Simulation summary

NaLiTaNbO6 in R3 / DFT-PBE / density: 5.651 g/cm³ / mean distance to the nearest neighbour: 1.976 Å / lattice constant a: 5.401 Å / lattice constant c: 13.95 Å / mean distance from Nb to its 3 nearest neighbours: 1.903 Å / mean distance from Ta to its 3 nearest neighbours: 1.912 Å
Mg2Zn2S3Se in Pmm2 / DFT-r2SCAN / density: 3.370 g/cm³ / mean distance to the nearest neighbour: 2.386 Å / lattice constant a: 3.939 Å / lattice constant b: 7.916 Å / lattice constant c: 5.603 Å / mean distance from Zn to its 4 nearest neighbours: 2.383 Å
Au-Co-Cu-Sn compound Au4CoCuSn2 in I4mm / DFT-PBEsol / density: 14.09 g/cm³ / mean distance to the nearest neighbour: 2.724 Å / lattice constant a: 4.861 Å / lattice constant c: 11.45 Å / mean distance from Cu to its 10 nearest neighbours: 2.803 Å / mean distance from Co to its 10 nearest neighbours: 2.793 Å
Al4AsP2Sb in Pmm2 / DFT-PBE / density: 3.223 g/cm³ / mean distance to the nearest neighbour: 2.453 Å / lattice constant a: 4.057 Å / lattice constant b: 8.123 Å / lattice constant c: 5.732 Å / mean distance from As to its 4 nearest neighbours: 2.471 Å